{"formula": "the reaction MoCl* → Mo* + Cl* on Mo(110) precovered with 6.2 I per nm²", "case": "1.12 nm² cell", "xc": "optB88-vdW//rev-vdW-DF2", "remark": "the same calculation in rev-vdW-DF2 missed its lab check on clean surfaces' barriers; the barrier may be too high, as the path starts above the reactants' lowest state", "transition-state energy relative to the adsorbed reactant [eV]": 0.64, "reverse activation barrier from the separately adsorbed products [eV]": 0.94, "ΔEa,app (covered − clean), with gas-phase reference states [eV]": 1.19}